DFT results

adsorbed HCOOH on bare Co(0001), coverage 1.19 per nm², intact | r2SCAN+rVV10 | d_min(O_ads-Co_surf) 2.05 Å | largest change in C-O bond length on adsorption -0.039 Å | largest change in O-H bond length on adsorption 0.034 Å | largest change in C-H bond length on adsorption -0.004 Å